First-principles data

According to r²SCAN-D4//ωB97X-D3(BJ), the vapor-phase oxidative addition (OA) step MoCl<sub>4</sub> + SiH<sub>4</sub> → MoH(SiH<sub>3</sub>)Cl<sub>4</sub> (remark: the same calculation in ωB97M-V missed its lab check on transition metals' reaction enthalpies; a species has a lower, rearranged form) has a heat of reaction ΔH at 298 K of 112.3 kJ/mol. At the CCSD(T)//PBE0-D3(BJ) level, the gas-phase reaction Ba(NMe2)2 → BaH(NMe2) + MeN=CH2 (remark: not checked against measurements) shows a heat of reaction at 298 K (ΔH, negative if exothermic) of 167.1 kJ/mol. According to CCSD(T)//ωB97X-D3(BJ), vapor-phase SiH2 insertion into a bond of RhCl(PF3)2 producing Rh(SiH2Cl)(PF3)2 (remark: the same calculation in ωB97M-V missed its lab check on transition metals' reaction enthalpies) has a heat of reaction ΔH at 298 K of -274.7 kJ/mol. At the PBE0-D3(BJ)//ωB97X-D3(BJ) level, the gas-phase silylation WH2Cp2 + SiH4 → WH(SiH3)Cp2 + H2 (remark: not checked against measurements) shows a heat of reaction ΔH at 298 K of -26.2 kJ/mol. According to r²SCAN-D4//PBE0-D3(BJ), the gas-phase reaction Ru(C2H5)Cp(CO)2 → Ru(C2H5)(CO)2 + Cp (remark: not checked against measurements) has a ΔH<sub>rxn</sub> at 298 K of 356.6 kJ/mol. At the ωB97M-V//ωB97X-D3(BJ) level, the metathesis reaction Zn(C<sub>2</sub>H<sub>5</sub>)<sub>2</sub> + Si<sub>2</sub>H<sub>6</sub> → ZnH(C<sub>2</sub>H<sub>5</sub>) + CH<sub>3</sub>CH<sub>2</sub>SiH<sub>2</sub>SiH<sub>3</sub> in the gas phase (remark: not checked against measurements) shows a heat of reaction ΔH at 298 K of -24.4 kJ/mol, a ΔG of reaction at 100 °C and 1 bar of -28.2 kJ/mol, a ΔG of reaction at 200 °C and 1 bar of -29.5 kJ/mol, a ΔG of reaction at 300 °C and 1 bar of -31.0 kJ/mol and a ΔG of reaction at 400 °C and 1 bar of -32.5 kJ/mol. At the CCSD(T)//ωB97X-D3(BJ) level, the gas-phase ligand exchange AlH(CH3)2 + Zn(C2H5)2 → Al(C2H5)(CH3)2 + ZnH(C2H5) (remark: not checked against measurements) shows a heat of reaction ΔH at 298 K of -9.5 kJ/mol. According to optB88-vdW//PBE0-D3(BJ), the gas-phase reaction Ti(N(CH3)2)3Cp → Ti(CH3NCH2)(N(CH3)2)Cp + HN(CH3)2 (remark: not checked against measurements) has a ΔH<sub>rxn</sub> at 298 K of 168.5 kJ/mol. According to CCSD(T)//ωB97X-D3(BJ), the gas-phase reaction Al(C<sub>2</sub>H<sub>5</sub>)<sub>3</sub> + HCl → Al(C<sub>2</sub>H<sub>5</sub>)<sub>2</sub>Cl + C<sub>2</sub>H<sub>6</sub> has a heat of reaction ΔH at 298 K of -183.4 kJ/mol. At the RPBE//PBE0-D3(BJ) level, the gas-phase reaction AlH(CH3)F → AlHF + CH3 (remark: not checked against measurements) shows a ΔH<sub>rxn</sub> at 298 K of 310.8 kJ/mol. At the r²SCAN-D4//ωB97X-D3(BJ) level, the gas-phase oxidative addition Ru(chd)(CO)2 + SiH4 → RuH(SiH3)(chd)(CO)2 (chd: 1,3-cyclohexadiene) (remark: the same calculation in ωB97M-V missed its lab check on transition metals' reaction enthalpies; the bond is only partly broken in the product) shows a heat of reaction ΔH at 298 K of -104.1 kJ/mol. According to r²SCAN-D4//ωB97X-D3(BJ), the gas-phase reaction HF + Si(NH2)(OSiH3)3 → NH3 + SiF(OSiH3)3 (second reactant: a molecular model of an amino group on oxide; surface modeled: silicon oxynitride) (remark: not checked against measurements) has a heat of reaction ΔH at 298 K of -86.1 kJ/mol. At the PW6B95-D3(BJ)//ωB97X-D3(BJ) level, the gas-phase reaction between SnCl<sub>4</sub> and SiH<sub>2</sub> yielding the insertion product Sn(SiH<sub>2</sub>Cl)Cl<sub>3</sub> shows a heat of reaction ΔH at 298 K of -281.4 kJ/mol. At the CCSD(T)//PBE0-D3(BJ) level, the gas-phase reaction SiMe3(OEt) + NH3 → SiMe2(NH2)(OEt) + CH4 shows a heat of reaction at 298 K (ΔH, negative if exothermic) of -67.6 kJ/mol. At the PW6B95-D3(BJ)//ωB97X-D3(BJ) level, the gas-phase oxidative addition Pt(CH3)2(cod) + CH4 → PtH(CH3)3(cod) (cod: 1,5-cyclooctadiene) (remark: the same calculation in ωB97M-V missed its lab check on transition metals' reaction enthalpies; the path may end in a higher isomer of the product) shows a heat of reaction ΔH at 298 K of 143.1 kJ/mol. At the ωB97M-V//ωB97X-D3(BJ) level, the gas-phase reaction Mo(MeCp)(CO)2(NO) + SiH(NH2)3 → MoH(CO)2(NO) + Si(NH2)3(cyclo[C(CH3)CHCHCHCH]) (second reactant: a molecular model of a hydride on nitride; surface modeled: silicon nitride) (remark: not checked against measurements) shows a heat of reaction ΔH at 298 K of 303.5 kJ/mol, a ΔG of reaction at 100 °C and 1 bar of 293.0 kJ/mol, a ΔG of reaction at 200 °C and 1 bar of 289.6 kJ/mol, a ΔG of reaction at 300 °C and 1 bar of 285.9 kJ/mol and a ΔG of reaction at 400 °C and 1 bar of 282.1 kJ/mol. According to rev-vdW-DF2//PBE0-D3(BJ), the gas-phase reaction CH3C(CH2)CH3 → CH3C(CH2)CH2 + H has a ΔH<sub>rxn</sub> at 298 K of 364.6 kJ/mol. According to optB88-vdW//PBE0-D3(BJ), the gas-phase reaction AlH2Br → AlH2 + Br (remark: not checked against measurements) has a ΔH<sub>rxn</sub> at 298 K of 415.1 kJ/mol. At the ωB97M-V//ωB97X-D3(BJ) level, the metathesis reaction SiH(CH<sub>3</sub>)<sub>3</sub> + BH<sub>3</sub> → SiH<sub>2</sub>(CH<sub>3</sub>)<sub>2</sub> + BH<sub>2</sub>CH<sub>3</sub> in the gas phase (remark: not checked against measurements) shows a heat of reaction ΔH at 298 K of -10.7 kJ/mol, a ΔG of reaction at 100 °C and 1 bar of -20.2 kJ/mol, a ΔG of reaction at 200 °C and 1 bar of -22.6 kJ/mol, a ΔG of reaction at 300 °C and 1 bar of -25.0 kJ/mol and a ΔG of reaction at 400 °C and 1 bar of -27.3 kJ/mol. At the optB88-vdW//PBE0-D3(BJ) level, the gas-phase reaction SiHCl3 → SiCl3 + H (remark: not checked against measurements) shows a ΔH<sub>rxn</sub> at 298 K of 366.9 kJ/mol. At the ωB97M-V//ωB97X-D3(BJ) level, the gas-phase ligand exchange TiF4 + Si2H6 → TiHF3 + SiH3SiH2F (remark: not checked against measurements) shows a heat of reaction ΔH at 298 K of 73.1 kJ/mol, a ΔG of reaction at 100 °C and 1 bar of 62.4 kJ/mol, a ΔG of reaction at 200 °C and 1 bar of 59.7 kJ/mol, a ΔG of reaction at 300 °C and 1 bar of 57.1 kJ/mol and a ΔG of reaction at 400 °C and 1 bar of 54.5 kJ/mol. At the ωB97M-V//PBE0-D3(BJ) level, the gas-phase reaction Al(N(CH3)2)2(dmap) → Al(CH3NCH2CH(CH3)O)(N(CH3)2)2 + CH3 (dmap: 1-dimethylamino-2-propoxide) (remark: not checked against measurements) shows a ΔH<sub>rxn</sub> at 298 K of 329.1 kJ/mol. According to PBE0-D3(BJ)//ωB97X-D3(BJ), the metathesis reaction CuI + Si<sub>2</sub>H<sub>6</sub> → CuH + SiH<sub>3</sub>SiH<sub>2</sub>I in the gas phase (remark: not checked against measurements) has a heat of reaction ΔH at 298 K of 80.8 kJ/mol. At the PW6B95-D3(BJ)//ωB97X-D3(BJ) level, the gas-phase protolysis Cu(Me-amd) + N2H4 → Cu(NH2NH) + HMe-amd (HMe-amd: N,N'-dimethylacetamidine, Me-amd: N,N'-dimethylacetamidinate) (remark: the same calculation in ωB97M-V missed its lab check on transition metals' reaction enthalpies) shows a heat of reaction ΔH at 298 K of 65.0 kJ/mol.